{"formula": "Bi4GaCdSr2", "sg": "I-4m2, no. 119", "xc": "PET-OMAD-S (machine-learned potential)", "lowest optical phonon at the zone centre (negative if imaginary) [cm⁻¹]": 31.97}
{"formula": "wurtzite HgTe", "sg": "P63mc, no. 186", "expt.": "HgTe (zincblende, F-43m): density = 8.21 g/cm³", "xc": "PBE", "density [g/cm³]": 7.379, "mean distance to the nearest neighbour [Å]": 2.882, "lattice constant a [Å]": 4.701, "lattice constant c [Å]": 7.718, "mean distance from the Hg site to its 4 nearest neighbours [Å]": 2.884}
{"formula": "B5P3As2", "sg": "R3m, no. 160", "case": "+1% (0001) biaxial strain", "xc": "MACE-MPA-0 (machine-learned potential)", "energy relative to the unstrained cell [meV/atom]": 2.890, "mean in-plane stress, positive in tension [GPa]": 3.635}
{"formula": "AlB2-type HfB2", "sg": "P6/mmm, no. 191", "case": "-1.5% [0001] uniaxial strain", "xc": "WC", "density of states within about 0.2 eV of the Fermi level [states/eV per atom]": 0.094}
{"formula": "NiSbS2Te2", "sg": "P-6m2, no. 187", "xc": "PBE", "density of states within about 0.2 eV of the Fermi level [states/eV per atom]": 0.534}
{"formula": "Mo3Ta3C4", "sg": "P3m1, no. 156", "xc": "LDA", "remark": "doubtful: it includes the strain energy of another functional's geometry", "formation energy [eV/atom]": -0.3}
{"formula": "CoNi3Si4", "sg": "R3", "case": "-1% biaxial strain in the (0001) plane", "xc": "LDA", "calculated band gap [eV]": 0.0}
{"formula": "HfZr4CN4", "sg": "R-3m", "case": "+3% uniaxial strain along [0001]", "xc": "PET-OMAD-S (machine-learned potential)", "volume [Å³/atom]": 12}
{"formula": "MoHfCdO6", "sg": "P312, no. 149", "xc": "vdW-DF-C09", "elastic constant C13 [GPa]": 82.93, "elastic constant C33 [GPa]": 133.2, "elastic constant C44 [GPa]": 44.47, "Poisson's ratio (Hill average)": 0.326, "longitudinal speed of sound in a polycrystal [km/s]": 5.383, "transverse speed of sound in a polycrystal [km/s]": 2.736}
{"formula": "Sn2S3Te", "sg": "P3m1", "case": "on the lattice of Mo2S3Te", "xc": "PBE+D3(BJ)", "density of states within about 0.2 eV of the Fermi level [states/eV per atom]": 0.292}
{"formula": "ordered PtNiGe0.5Si1.5", "sg": "Pm, no. 6", "case": "+0.8% (100) biaxial strain", "xc": "PBE", "lattice constant a [Å]": 5.349, "lattice constant b [Å]": 3.560, "lattice constant c [Å]": 6.028, "density [g/cm³]": 9.611, "mean distance to the nearest neighbour [Å]": 2.376, "shortest distance from Ni to its first shell of neighbours [Å]": 2.317}
{"formula": "ordered PtPdGe0.5Si1.5", "sg": "Pm, no. 6", "xc": "WC", "calculated band gap [eV]": 0.0}
{"formula": "B2NP", "sg": "R3m, no. 160", "case": "-1% (0001) biaxial strain", "xc": "PBE", "remark": "doubtful: the gap is so narrow that the bands may be crossed or inverted", "calculated band gap [eV]": 0.1}
{"formula": "ordered Ge0.25Si0.75", "sg": "R3m, no. 160", "case": "+1.5% biaxial strain in (0001), no Poisson relaxation", "xc": "LDA", "calculated smallest direct gap [eV]": 0.939}
{"formula": "BVS4", "sg": "Cmmm, no. 65", "case": "at 15 gigapascals", "xc": "PBEsol", "lattice constant a [Å]": 7.107, "lattice constant b [Å]": 7.638, "lattice constant c [Å]": 2.976, "density [g/cm³]": 3.906, "mean distance to the nearest neighbour [Å]": 2.087, "mean distance from the S site to its 3 nearest neighbours [Å]": 2.138}
{"formula": "NiSi2", "sg": "Fm-3m", "xc": "optB86b-vdW", "density of states within about 0.2 eV of the Fermi level [states/eV per atom]": 0.300, "mean Fermi velocity [10⁵ m/s]": 6.872, "shear modulus (Hill average) [GPa]": 46.95, "Young's modulus (Hill average) [GPa]": 127.2, "elastic constant C11 [GPa]": 182.0, "elastic constant C12 [GPa]": 127.8}